Simulation summary

Formula, Space group, Method, Calculated electronic band gap [eV]
intermetallic In8SnPb, "C2/m, monoclinic", HSE12s, 0.00